First-principles data

Rh1 Ru3 Si4(100) surface in #229 by r²SCAN → E_vac − EF 4.64 eV
Fe3Pt in Immm, (121) surface by r²SCAN → E_vac − EF 4.22 eV